DFT results

[r2SCAN] α-B in R3̄m, #166, S_B defect (7-fold site), 2.08% S doping: lattice constant c = 12.50 Å, change in volume per atom = 4.003 %
[r2SCAN] rhombohedral silver fulminate (AgNCO), Sb_C defect, 1/6 substitution: lattice constant c = 5.715 Å, mean distance from the doped site to its nearest neighbour = 2.031 Å
[PBEsol] GaInLiNaS₄ in I4̄, #82 (remark: doubtful): lattice constant c = 10.49 Å
[r2SCAN] Hg in P6₃/mmc, #194: lattice constant c = 10.96 Å
[r²SCAN+rVV10] hexagonal Ge₂Bi₂Te₅ in P3̄m1, #164, P_Te defect (next to 3 Bi and 3 Ge), 1/20 substitution (remark: doubtful: two programs disagree under rev-vdW-DF2): lattice constant c = 17.35 Å
[HSE06] WBaO₄ in C2/c, #15, Si_O defect, 1/16 substitution: lattice constant c = 13.77 Å, mean distance from the doped site to its nearest neighbour = 1.805 Å, change in volume per atom = 5.272 %
[r2SCAN] scheelite-type YVO4 in I41/a, Pt substituting for V, 1 in 4: lattice constant c = 11.03 Å, mean distance from the doped site to its 4 nearest neighbours = 1.936 Å, change in volume per atom = 0.533 %
[r²SCAN+D3(BJ)] O1-NiO₂, Sc_Ni defect, 1/9 substitution (remark: doubtful): lattice constant c = 4.364 Å
[HSE06] α-quartz SiO₂, Ir_Si defect, 1/9 substitution: lattice constant c = 5.723 Å, mean distance from the doped site to its 4 nearest neighbours = 1.882 Å, change in volume per atom = 2.579 %
[HSE06] tetragonal Pb₃O₄, Ag_Pb defect (3-fold site), 1/12 substitution: lattice constant c = 6.758 Å, mean distance from the doped site to its 3 nearest neighbours = 2.111 Å, change in volume per atom = -1.721 %
[r2SCAN] VInMgCl₆ in P312, #149 (remark: doubtful: the run may have ended in a false, metastable or unconverged electronic or spin state): lattice constant c = 6.477 Å
[r2SCAN] TaTl₂KSe₄ in I4̄2m, #121, Cd_Tl defect, 25% Cd doping: lattice constant c = 8.095 Å, mean distance from the doped site to its 4 nearest neighbours = 2.947 Å, change in volume per atom = -3.669 %